Computed values

[PBE+U] FeRhO3 (space group P63/mmc): net magnetic moment = 0.00 μB/atom
[r2SCAN] trigonal RbPaF6 (space group P-31c): net magnetic moment = 0.00 μB/atom
[r2SCAN] rhombohedral Cu5AuSi (space group R-3m): net magnetic moment = 0.00 μB/atom
[HSE06] triclinic Li3Lu3Te2O12 (space group P1): net magnetic moment = 0.00 μB/atom
[r2SCAN] YNb2V2Fe8 (space group P6/mmm): net magnetic moment = 0.00 μB/atom
[r2SCAN] orthorhombic BaZrF6 (space group Cmme): net magnetic moment = 0.00 μB/atom
[r2SCAN] cubic PtSbSe (space group P213): net magnetic moment = 0.00 μB/atom
[r2SCAN] orthorhombic Ni4GaGe (space group Pmc21): net magnetic moment = 0.00 μB/atom
[r2SCAN+rVV10] monoclinic Na2Sr(OH)2S·6H2O (space group Cm): net magnetic moment = 0.00 μB/atom
[PBE] rhombohedral LaRh3TlS2 (space group R-3m): net magnetic moment = 0.00 μB/atom
[r2SCAN+rVV10] orthorhombic Sn2(BF4)F3 (space group Ima2): net magnetic moment = 0.00 μB/atom
[r2SCAN+rVV10] rhombohedral Ba2PBr (space group R-3m): net magnetic moment = 0.00 μB/atom
[r2SCAN+rVV10] rhombohedral Bi2Th5S13 (space group R-3m): net magnetic moment = 0.00 μB/atom
[rev-vdW-DF2] orthorhombic CaBi2Te2S2 (space group Pnma): net magnetic moment = 0.00 μB/atom
[r2SCAN] orthorhombic MnPtGe2O6 (space group Cmmm): net magnetic moment = 0.00 μB/atom
[r2SCAN] Ba2ThO4 (space group Cmce): net magnetic moment = 0.00 μB/atom
[r2SCAN] tetragonal CaO2 (space group I4/mmm): net magnetic moment = 0.00 μB/atom
[r2SCANh] orthorhombic RbNiO2 (space group Pna21): net magnetic moment = 0.00 μB/atom
[r2SCAN+rVV10] trigonal CsAs3O6 (space group P-3m1): net magnetic moment = 0.00 μB/atom
[r2SCAN] triclinic SbAs7 (space group P1): net magnetic moment = 0.00 μB/atom
[r2SCAN] Rh8Ag4Te5 (space group I4/m): net magnetic moment = 0.00 μB/atom
[PBE] CrTa3Se6 (space group P6322): net magnetic moment = 0.30 μB/atom
[r2SCAN] PtSiSb (space group P213): net magnetic moment = 0.00 μB/atom
[PBE] hexagonal BaSnF6 (space group P63/mmc): net magnetic moment = 0.00 μB/atom